Q: What does DFT (LDA) give for oxygen-deficient ferroelectric o-phase HfO2 (Pca2_1), uncompensated, O-site vacancy fraction 3.12% (Hf32O62 supercell, -2% biaxial strain in the (001) film plane) (remark: not checked against measurements)?
A: The lattice constant a is 5.079 Å, the lattice constant b is 4.874 Å and the lattice constant c is 5.051 Å.

Task: estimate the r2SCAN+rVV10 result for (Al, Ta) co-doped BaTiO3 perovskite (1 Al and 1 Ta on Ti sites per 8 f.u.) (most stable configuration found, fully relaxed, monoclinic Cm, pseudocubic a ≤ b ≤ c) (remark: not checked against measurements).
Answer: lattice constant a 3.993 Å, lattice constant b 3.993 Å, lattice constant c 4.005 Å, volume per formula unit 63.84 Å³, mean bond angle at the anions that join octahedra 175.1 degrees and largest deviation of a cell angle from 90° 0.1 degrees